First-principles data

Task: estimate the vdW-DF-cx+SOC result for In2GaB6 [R-3m].
Answer: electronic density of states near the Fermi level (within about 0.2 eV) 0.279 states/eV per atom

Q: What does rev-vdW-DF2 give for Ti5In [P4/mmm]?
A: The electronic density of states near the Fermi level (within about 0.2 eV) is 1.395 states/eV per atom.

Q: What does LDA give for hexagonal MgLaZn [P6̄2m]?
A: The electronic density of states near the Fermi level (within about 0.2 eV) is 0.886 states/eV per atom.

Q: What does r²SCAN give for Cs2CuPbF6 [Fm-3m] (on the lattice of Cs2AgPbF6)?
A: The electronic density of states near the Fermi level (within about 0.2 eV) is 0.413 states/eV per atom, the spin polarisation in the vicinity of the Fermi level is -100 % and the maximum site-projected spin moment is 0.757 μB.

Task: estimate the r²SCAN result for tetragonal Ag₅Al [P4/mmm] (at 6 GPa).
Answer: electronic density of states near the Fermi level (within about 0.2 eV) 0.264 states/eV per atom

Q: What does r²SCAN give for tetragonal Ti₄Fe [I4/m] (at 6 GPa)?
A: The electronic density of states near the Fermi level (within about 0.2 eV) is 1.160 states/eV per atom.

Task: estimate the LDA result for rhombohedral Ba₂AgCu [R3m] (-3% (112̄0) biaxial strain).
Answer: electronic density of states near the Fermi level (within about 0.2 eV) 0.535 states/eV per atom, mean Fermi velocity ⟨v_F⟩ 4.397 10⁵ m/s, strain energy 7.349 meV atom⁻¹ and ⟨σ_∥⟩ (tension positive) -1.149 GPa

Q: What does optB88-vdW give for tetragonal Sb₃S₂ [I4/mmm]?
A: The electronic density of states near the Fermi level (within about 0.2 eV) is 0.357 states/eV per atom.